DFT results

K2OsF5Br (I4mm, tetragonal) by RPBE => V/N 23 Å^3/atom
Ba3ZrSn2O9 (P4/mmm, tetragonal) by DFT-PBEsol => electron effective mass m* 0.26 m_e